Task: estimate the LDA result for monoclinic Al2SeS in #11.
Answer: m_h* (harmonic average over directions) 0.485 m₀

Q: What does LAK give for Ag2SnP2 in P-3m1?
A: The density of states within about 0.2 eV of the Fermi energy is 0.351 states/eV per atom.

Task: estimate the r²SCAN result for hexagonal Ni3CoInBi in #187.
Answer: density of states within about 0.2 eV of the Fermi energy 0.786 states/eV per atom

Q: What does r²SCAN give for monoclinic Ba3SrCu4O8 in #8 (remark: doubtful)?
A: The longest Cu bond length in the first coordination shell is 2.051 Å.

Task: estimate the GW (G0W0 from r2SCAN) result for trigonal Ba3Y2MoO9 in #164.
Answer: calculated E_g 3.62 eV

Q: What does PBEsol+DMFT give for monoclinic Sr2CoAl2O6 in #12?
A: The largest persistent d-electron local moment in the paramagnet is 2.877 Bohr magnetons and the largest instantaneous d-electron local moment is 2.900 Bohr magnetons.

Task: estimate the r2SCAN-L result for tetragonal MnGaGe in #129 (FM ordering) (remark: doubtful: it includes the strain energy of another functional's geometry).
Answer: enthalpy of formation -0.13 eV atom⁻¹

Task: estimate the rMS-RPBEl result for Pd5Ni4 in Immm (spins alternating (100) planes).
Answer: magnetic moment 0.00 μ_B/atom

Q: What does r2SCAN+D3(BJ) give for tetragonal CFN in #129?
A: The enthalpy of formation is -0.10 eV atom⁻¹.

Q: What does LDA give for trigonal TiIrCuAl5 in #156?
A: The density of states within about 0.2 eV of the Fermi energy is 0.394 states/eV per atom.

Q: What does PET-OMat-S (machine-learned potential) give for trigonal AuNi8CuSn2 in #156?
A: The volume per atom is 13.0 Å³/atom.

Task: estimate the EAM (force field) result for tetragonal Ag4Cu5 in #139 (remark: doubtful: it relaxed to a cell whose proportions differ from the given one's by over 8%).
Answer: C44 58.93 GPa, ν_VRH 0.388, polycrystalline P-wave velocity 4.030 km s⁻¹, isotropic aggregate V_S 1.726 km s⁻¹ and θ_D from elastic constants 237.8 K

Task: estimate the HSE12s result for orthorhombic MnFe in #65 (-2.4% (010) biaxial strain) (remark: doubtful: the run may have ended in a false, metastable or unconverged electronic or spin state).
Answer: magnetic moment 2.70 μ_B/atom

Task: estimate the PET-OMat-S (machine-learned potential) result for VMoP2 in P63/mmc.
Answer: C44 198.6 GPa, ν_VRH 0.205, polycrystalline P-wave velocity 7.639 km s⁻¹, isotropic aggregate V_S 4.651 km s⁻¹ and θ_D from elastic constants 636.3 K

Task: estimate the PBEsol result for rhombohedral V4IrNi3 in #166 (at a pressure of 3 GPa).
Answer: relative volume change -1.255 %

Q: What does r2SCAN+D3(BJ) give for SnPt2S4Se2 in P3m1 (-0.75% biaxial strain in the (0001) plane)?
A: The E_strain is 1.405 meV atom⁻¹ and the mean in-plane normal stress in the tension-positive convention is -1.438 GPa.